DFT results

Compound, Symmetry, Functional, Result, expt.
Cr3TeBr7, P3m1, DFT-r2SCAN, enthalpy of formation -1.0 eV per atom, -
Rb4PdBr2, P4/mmm, r²SCAN+rVV10, density ρ 3.64 g/cm³; cohesive energy per atom 2.42 eV per atom; total density of states (TDOS) at EF 0.163 per eV per atom, -
Pd4Au3Hg, "Im-3m, cubic", DFT-PBE, total magnetic moment per atom 0.0 μ_B/atom, -
La4Ni7Sn8, "P-42m, tetragonal", DFT-r2SCAN, density ρ 7.88 g/cm³; energy above the lowest-energy combination of other phases 23 meV per atom; cohesive energy per atom 4.50 eV per atom; total density of states (TDOS) at EF 0.59 per eV per atom, -
BaSeF, "C2/m, monoclinic", DFT-HSE06, theoretical min. direct gap 2.77 eV, -
BaMgBiI, "P-3m1, trigonal", r²SCAN+rVV10, enthalpy of formation -1.2 eV per atom, -
Ti2PBr2, "R-3m, rhombohedral", r²SCAN+D3, enthalpy of formation -1.4 eV per atom, -
Cs3CoO3I, "P2_1/m, monoclinic", r²SCAN+U+rVV10, density ρ 4.30 g/cm³; energy above the lowest-energy combination of other phases 86 meV per atom, -
Th2Fe2Co15, "R-3m, rhombohedral", DFT-r2SCAN, theoretical energy band gap 0.0 eV, -
Fe3O4, "I4_1md, tetragonal", DFT-r2SCAN, total magnetic moment per atom 0.6 μ_B/atom, Fe3O4 (magnetite): saturation moment per atom 0.583 μB (extrapolated to 0 K)
Cu2Hg3S4, "P-1, triclinic", DFT-HSE06, theoretical energy band gap 0.6 eV, -
CsTa3S6, "P-62m, hexagonal", r²SCAN+rVV10, density ρ 5.64 g/cm³; energy above the lowest-energy combination of other phases -51 meV per atom; cohesive energy per atom 5.82 eV per atom; total density of states (TDOS) at EF 0.43 per eV per atom, -